formula, space group, theory, remark, CBM effective mass [m₀]
Ga2AlPAs2, Cm, DFT (LDA), -, 0.09
RbCs2TeH, P4/mmm, DFT-PBEsol, -, 0.41
NaLi2O3, R32, AM05, -, 0.72
FrLiS, Cmcm, r2SCAN+rVV10, -, 0.31
InGa2BAs3P, Cm, HSEsol+SOC, -, 0.14
Cd2Zn2STe3, P3m1, SCAN, -, 0.11
Al3As2Sb, P3m1, rMGGAC, doubtful, 0.36
InAl5GaP4Sb3, Cm, DFT-PBEsol, -, 0.33